HSE06+D3(BJ) predicts that the Pb_Ga defect in InGaSSe in #12 (substituted fraction x = 1/6) (remark: doubtful: it includes the strain energy of another functional's geometry) has a substitution energy of 1.08 eV. HSE06 gives the Nb_Hf defect in ordered Hf0.5Zr1.5N in #65 (substituted fraction x = 1/4) a substitution energy of 0.50 eV. HSE06+D3(BJ) gives the I_Se defect (site 3 of 3) in MoSSe in #156 (substituted fraction x = 1/12) (remark: doubtful: it includes the strain energy of another functional's geometry) a substitution energy of 1.88 eV. r2SCAN predicts that the In_Cd defect (site 1 of 3) in MgCd3Hg2Te6 in #156 (substituted fraction x = 1/9) (remark: doubtful) has a substitution energy of 0.81 eV. r2SCAN+D3(BJ)-ATM gives the Na_Sn defect in lanthanum stannate pyrochlore (substituted fraction x = 1/8) (remark: doubtful: it includes the strain energy of another functional's geometry) a substitution energy of 7.61 eV. r2SCAN predicts that the Ag_Pd defect in Ca6Pd2Ge in #157 (substituted fraction x = 1/6) has a substitution energy of 0.79 eV. r2SCAN+D3(BJ) predicts that S substituting for Se in AgAlSe2O8 in C2/m (1 in 8) (remark: doubtful: the cell isn't fully relaxed) has a substitution energy of -3.32 eV. r2SCAN predicts that the B_Ga defect in In3Ga2AlSb6 in #115 (substituted fraction x = 1/4) has a substitution energy of 2.15 eV. PBEsol predicts that the Ru_In defect in chalcopyrite copper indium sulfide (substituted fraction x = 1/8) has a substitution energy of 2.05 eV. HSE06 gives Cd substituting for Zn (8-fold site) in Ca2Ag4Zn3Al in C222 (1 in 9) a substitution energy of 0.06 eV. LDA gives Se substituting for B (site 3 of 3) in hP12-WB2 in P63/mmc (1 in 32) (remark: doubtful: it includes the strain energy of another functional's geometry) a substitution energy of 4.52 eV. SevenNet-l3i5+D3(BJ) (machine-learned potential) predicts that the Ru_Ga defect in chalcopyrite copper gallium diselenide in #122 (substituted fraction x = 1/8) has a substitution energy of 2.07 eV. r2SCAN+rVV10 predicts that the Ti_Ga defect in chalcopyrite silver gallium selenide (substituted fraction x = 1/8) (remark: doubtful: it includes the strain energy of another functional's geometry) has a substitution energy of -0.78 eV. PET-OMat-S (machine-learned potential) gives the B_S defect (site 1 of 2) in Sc8P3S4O in #166 (substituted fraction x = 1/8) a substitution energy of 2.44 eV. LDA gives the Ga_Ge defect in Zr2TiGeO8 in #82 (substituted fraction x = 1/4) (remark: doubtful: it includes the strain energy of another functional's geometry) a substitution energy of 1.59 eV. r2SCAN+rVV10 predicts that the Pd_Co defect in Mn2CoAl in #216 (substituted fraction x = 1/8) (remark: doubtful: the run may have ended in a false, metastable or unconverged electronic or spin state) has a substitution energy of -0.69 eV.